Computed values

According to transition-state theory on ωB97M-V//r2SCAN+rVV10, HfCl4 adsorbed on Si(110):H with one Si–H bond per top-layer atom (10 Pa gas pressure, 1.25 nm² cell) (remark: not checked against measurements) has a log10 of the equilibrium fractional coverage by the intact molecule, ignoring reactions (250 °C) of -8.7.

According to transition-state theory on r2SCAN+rVV10, H2 adsorbed on a full inhibitor layer of 1-hexyne (bound by BuCCH → C6H9* + ½ H2; 6.3 per nm²) on Ru(0001) (clean surface) (10 Pa gas pressure, 1.57 nm² cell) (remark: this method missed its lab check on layers' densities and losses) has a log10 of the equilibrium fractional coverage by the intact molecule, ignoring reactions (250 °C) of -6.9.

At the transition-state theory on rev-vdW-DF2//r2SCAN+rVV10 level, tricarbonyl(trimethylenemethane)ruthenium adsorbed on a full inhibitor layer of butanoic acid (bound by nPrCOOH → C4H7O2* + ½ H2; 6.1 per nm²) on Cu(111) (clean surface) (10 Pa gas pressure, 1.48 nm² cell) (remark: not checked against measurements; with estimated vibrations) shows a log10 of the equilibrium fractional coverage by the intact molecule, ignoring reactions (250 °C) of -11.3.

At the transition-state theory on HSE06-D3(BJ)//r2SCAN+rVV10 level, H2 adsorbed on a full inhibitor layer of trimethoxy(phenyl)silane (bound by SiPh(OMe)3 + H* → SiC8H11O2* + CH4O; 1.8 per nm²) on amorphous Al₂O₃ surface with an OH density of 7.2 nm⁻² (10 Pa gas pressure, 1.11 nm² cell) (remark: r2SCAN+rVV10 missed its lab check on layers' densities and losses; one patch of a glass that a learned potential made; the slab has a lower form) shows a log10 of the equilibrium fractional coverage by the intact molecule, ignoring reactions (250 °C) of -8.4.

According to transition-state theory on rev-vdW-DF2//r2SCAN+rVV10, H2 adsorbed on a full inhibitor layer of 3-hexyne (bound by hexyne → C6H9* + ½ H2; 3.4 per nm²) on bare Co(0001) (1.47 nm² cell, gas at 10 Pa) (remark: r2SCAN+rVV10 missed its lab check on layers' densities and losses) has a log10 of the equilibrium fractional coverage by the intact molecule, ignoring reactions (250 °C) of -7.0.

At the transition-state theory on r2SCAN+rVV10 level, Mo(CO)6 adsorbed on a full inhibitor layer of ethanol (bound by EtOH → C2H5O* + ½ H2; 6.7 per nm²), less one molecule per cell, on pristine (100) surface of TiN (10 Pa gas pressure, 1.78 nm² cell) (remark: not checked against measurements; with estimated vibrations) shows a log10 of the equilibrium fractional coverage by the intact molecule, ignoring reactions (250 °C) of -7.9.

According to transition-state theory on rev-vdW-DF2//r2SCAN+rVV10, H2 adsorbed on amorphous Si3N4 with 4.3 NH2 and 4.3 NH per nm², carrying the product of N-H* + Ru(cymene)(chd) → N-Ru(cymene)(chd·H)* (10 Pa gas pressure, 1.16 nm² cell) (remark: not checked against measurements; one patch of a glass that a learned potential made; the reference surface relaxed to a lower form; the slab has a lower form) has a log10 of the equilibrium fractional coverage by the intact molecule, ignoring reactions (250 °C) of -8.5.

At the transition-state theory on rev-vdW-DF2//r2SCAN+rVV10 level, trichloro(cyclopentadienyl)hafnium adsorbed on a full inhibitor layer of butanethiol (bound by BuSH + OH* → C4H9S* + H2O; 3.3 per nm²) on amorphous HfO₂ surface with an OH density of 6.7 nm⁻² (10 Pa gas pressure, 1.19 nm² cell) (remark: not checked against measurements; one patch of a glass that a learned potential made; with estimated vibrations) shows a log10 of the equilibrium fractional coverage by the intact molecule, ignoring reactions (250 °C) of -3.7.

At the transition-state theory on ωB97M-V//r2SCAN+rVV10 level, HfCl4 adsorbed on a full inhibitor layer of (dimethylamino)dimethyl(octyl)silane (bound by SiMe2(nOct)(NMe2) + H* → SiC10H23* + C2H7N; 2.8 per nm²) on amorphous SiO2 with 4.1 OH per nm² (1.45 nm² cell, gas at 10 Pa) (remark: not checked against measurements; one patch of a glass that a learned potential made; the slab has a lower form; with estimated vibrations) shows a log10 of the equilibrium fractional coverage by the intact molecule, ignoring reactions (250 °C) of -6.3.

According to transition-state theory on rev-vdW-DF2//r2SCAN+rVV10, dichlorobis(cyclopentadienyl)hafnium adsorbed on a full inhibitor layer of aniline (bound by aniline → C6H6N* + ½ H2; 2.7 per nm²), less one molecule per cell, on W(110) (clean surface) (10 Pa gas pressure, 1.48 nm² cell) (remark: not checked against measurements; with estimated vibrations) has a log10 of the equilibrium fractional coverage by the intact molecule, ignoring reactions (250 °C) of -2.5.

At the transition-state theory on optB88-vdW//r2SCAN+rVV10 level, HfCl4 adsorbed on GaN(0001), with OH on three in four of the top Ga atoms and H2O on the rest (1.05 nm² cell, gas at 10 Pa) (remark: not checked against measurements; includes a surface proton's move; the polar slab has an unscreened field; the slab has a lower form) shows a log10 of the equilibrium fractional coverage by the intact molecule, ignoring reactions (250 °C) of 0.0.

According to transition-state theory on r2SCAN+rVV10, MoO2Cl2 adsorbed on a full inhibitor layer of iodoethane (bound by EtI → C2H5* + I*; 2.6 per nm²) on Mo(110) (clean surface) (10 Pa gas pressure, 1.54 nm² cell) (remark: not checked against measurements; the inhibitors move aside, over an unknown barrier; with estimated vibrations) has a log10 of the equilibrium fractional coverage by the intact molecule, ignoring reactions (400 °C) of 0.0.

At the transition-state theory on HSE06-D3(BJ)//r2SCAN+rVV10 level, MoO2Cl2 adsorbed on a full inhibitor layer of bis(dimethylamino)dimethylsilane (bound by SiMe2(NMe2)2 + H* → SiC4H12N* + C2H7N; 2.0 per nm²) on a-MoO₃ surface (4.1 OH nm⁻²) representing the native oxide of molybdenum (10 Pa gas pressure, 1.46 nm² cell) (remark: not checked against measurements; one patch of a glass that a learned potential made; with estimated vibrations) shows a log10 of the equilibrium fractional coverage by the intact molecule, ignoring reactions (400 °C) of -8.5.

At the transition-state theory on ωB97M-V//r2SCAN+rVV10 level, tetrakis(tert-butoxo)hafnium adsorbed on amorphous InGaZnO₄ surface with an OH density of 6.9 nm⁻² (10 Pa gas pressure, 2.33 nm² cell) (remark: not checked against measurements; includes a rearrangement of the surface; one patch of a glass that a learned potential made; the adsorbed molecule has a nearly broken bond; the slab has a lower form) shows a log10 of the equilibrium fractional coverage by the intact molecule, ignoring reactions (250 °C) of 0.0.

According to transition-state theory on ωB97M-V//r2SCAN+rVV10, H2 adsorbed on O-MoO₂Br*-bearing amorphous WO₃ surface (4.1 OH per nm², representing native WOx) formed by O-H* + MoO₂Br₂ → O-MoO₂Br* + HBr (10 Pa gas pressure, 1.46 nm² cell) (remark: not checked against measurements; one patch of a glass that a learned potential made) has a log10 of the equilibrium fractional coverage by the intact molecule, ignoring reactions (250 °C) of -7.1.

At the transition-state theory on optB88-vdW//r2SCAN+rVV10 level, HfCl4 adsorbed on a full inhibitor layer of butanethiol (bound by BuSH → C4H9S* + ½ H2; 6.5 per nm²) on bare NiAl(110) (0.92 nm² cell, gas at 10 Pa) (remark: not checked against measurements; with estimated vibrations) shows a log10 of the equilibrium fractional coverage by the intact molecule, ignoring reactions (250 °C) of -9.1.

According to transition-state theory on rev-vdW-DF2//r2SCAN+rVV10, bis(ethylcyclopentadienyl)ruthenium adsorbed on a full inhibitor layer of (dimethylamino)trimethylsilane (bound by SiMe3(NMe2) + H* → SiC3H9* + C2H7N; 2.8 per nm²), less one molecule per cell, on native cobalt oxide, modelled as wurtzite CoO(0001) with 5.7 bridging OH/nm² (10 Pa gas pressure, 1.40 nm² cell) (remark: not checked against measurements; this method nearly closes the oxide's gap; with estimated vibrations) has a log10 of the equilibrium fractional coverage by the intact molecule, ignoring reactions (250 °C) of -7.2.

According to transition-state theory on r2SCAN+rVV10, bis(ethylcyclopentadienyl)ruthenium adsorbed on a full inhibitor layer of aniline (bound by aniline → C6H6N* + H*; 2.7 per nm²) on adsorbate-free (010) face of NiSi (Miller indices referred to the Pnma cell with b shortest) (10 Pa gas pressure, 1.13 nm² cell) (remark: not checked against measurements; the slab has a lower form; with estimated vibrations) has a log10 of the equilibrium fractional coverage by the intact molecule, ignoring reactions (250 °C) of -5.7.

At the transition-state theory on r2SCAN+rVV10 level, H2O adsorbed on a full inhibitor layer of butanethiol (bound by BuSH → C4H9S* + ½ H2; 5.4 per nm²) on Pt(111) (clean surface) (10 Pa gas pressure, 1.67 nm² cell) (remark: this method missed its lab check on layers' densities and losses; the reference surface relaxed to a lower form) shows a log10 of the equilibrium fractional coverage by the intact molecule, ignoring reactions (250 °C) of -9.0.

At the transition-state theory on rev-vdW-DF2//r2SCAN+rVV10 level, H2 adsorbed on amorphous TiO2 with 4.1 OH per nm², carrying the product of O-H* + Mo(MeCp)(CO)2(NO) → O-Mo(CO)2(NO)* + MeCpH (1.46 nm² cell, gas at 10 Pa) (remark: not checked against measurements; one patch of a glass that a learned potential made; with estimated vibrations) shows a log10 of the equilibrium fractional coverage by the intact molecule, ignoring reactions (250 °C) of -9.8.

According to transition-state theory on r2SCAN+rVV10, tetrakis(dimethylamido)hafnium adsorbed on a full inhibitor layer of ethanol (bound by EtOH → C2H5O* + H*; 5.1 per nm²), less one molecule per cell, on clean TiSi₂(001) with the C54 structure (10 Pa gas pressure, 1.57 nm² cell) (remark: not checked against measurements; the slab has a lower form; with estimated vibrations) has a log10 of the equilibrium fractional coverage by the intact molecule, ignoring reactions (250 °C) of -8.1.